[r2SCAN meta-GGA] La12Ru6In (Im-3): imaginary part of the interband dielectric function at 3 eV = 14, imaginary part of the interband dielectric function at 5 eV = 6.6
[r2SCAN meta-GGA] LaPdCu4 (F-43m, #216): imaginary part of the interband dielectric function at 3 eV = 12, imaginary part of the interband dielectric function at 5 eV = 9.7
[r2SCAN meta-GGA] RbHg3F9 (P6/mmm): imaginary part of the interband dielectric function at 3 eV = 0.84, imaginary part of the interband dielectric function at 5 eV = 1.6
[r2SCAN meta-GGA] HfTa3Ga2 (Fmm2, #42): imaginary part of the interband dielectric function at 0.5 eV = 37, imaginary part of the interband dielectric function at 0.75 eV = 29, imaginary part of the interband dielectric function at 1 eV = 31, imaginary part of the interband dielectric function at 1.25 eV = 26, imaginary part of the interband dielectric function at 1.5 eV = 25, imaginary part of the interband dielectric function at 2 eV = 21
[r2SCAN meta-GGA] Mg2ZrPd2 (Cmmm, #65): imaginary part of the interband dielectric function at 0.5 eV = 49, imaginary part of the interband dielectric function at 0.75 eV = 33, imaginary part of the interband dielectric function at 1 eV = 34, imaginary part of the interband dielectric function at 1.25 eV = 26, imaginary part of the interband dielectric function at 1.5 eV = 17, imaginary part of the interband dielectric function at 2 eV = 11
[r2SCAN meta-GGA] SrMnGa2Ge (P4/mmm): imaginary part of the interband dielectric function at 0.5 eV = 22, imaginary part of the interband dielectric function at 0.75 eV = 21, imaginary part of the interband dielectric function at 1 eV = 19, imaginary part of the interband dielectric function at 1.25 eV = 20, imaginary part of the interband dielectric function at 1.5 eV = 19, imaginary part of the interband dielectric function at 2 eV = 21
[r2SCAN+rVV10] Sr4ZnGa (P4/mmm, #123): imaginary part of the interband dielectric function at 3 eV = 3.6, imaginary part of the interband dielectric function at 5 eV = 3.4
[r2SCAN meta-GGA] ZrCr2CP (Cmcm, #63): imaginary part of the interband dielectric function at 0.5 eV = 71, imaginary part of the interband dielectric function at 0.75 eV = 57, imaginary part of the interband dielectric function at 1 eV = 50, imaginary part of the interband dielectric function at 1.25 eV = 38, imaginary part of the interband dielectric function at 1.5 eV = 29, imaginary part of the interband dielectric function at 2 eV = 21